Calculated properties

Compound, Space group, System, Theory, Result
NbS, P63/mmc, started as wurtzite, RPA@r2SCAN, E − E(NiAs-type) 566.4 meV atom⁻¹
Rb2CrCl2Br2, I4/mmm, on the lattice of Rb2MgCl2Br2, SevenNet-l3i5 (machine-learned potential), bulk elastic modulus 13 GPa